First-principles data

| formula | functional | remark | result |
|---|---|---|---|
| F-43m BAs(110) on P21/c Pb2O3(10-1) | r2SCAN+rVV10 with HSE06 band edges | - | valence offset (film less substrate) 1.13 eV; conduction offset (film less substrate) 0.90 eV |
| Pm-3m SrTiO3(110) on Fd-3m La2Hf2O7(110) | r2SCAN+rVV10 with HSE06 band edges | - | valence offset (film less substrate) -0.04 eV; conduction offset (film less substrate) -2.61 eV |
| Cmcm Gd3NbO7(010) on R-3m KPrO2(10-14) | r2SCAN+rVV10 with HSE06 band edges | 4f levels left out | valence offset (film less substrate) -0.14 eV; conduction offset (film less substrate) -0.91 eV |
| Pnma K2SO4(001) on Fddd Sc2Se3(001) | r2SCAN+rVV10 with HSE06 band edges | - | valence offset (film less substrate) -2.52 eV; conduction offset (film less substrate) 3.81 eV |
| Ibam Ba2ZnSb2(110) on Cmcm InPO4(010) | r2SCAN+rVV10 with HSE06 band edges | - | valence offset (film less substrate) 3.80 eV; conduction offset (film less substrate) -0.11 eV |
| I41/amd TiO2(112) on I4mm BaSrTi2O6(110) [perovskite (100)] | r2SCAN+rVV10 with HSE06 band edges | - | valence offset (film less substrate) -0.29 eV; conduction offset (film less substrate) 0.00 eV |
| Amm2 KNbO3(100) on Fm-3m PbS(100) | r2SCAN+rVV10 with HSE06 band edges | - | valence offset (film less substrate) -3.05 eV |
| P-3m1 HfS2(0001) on F-43m CdSe(110) | r2SCAN+rVV10 with HSE06 band edges | - | valence offset (film less substrate) -0.48 eV; conduction offset (film less substrate) -0.03 eV |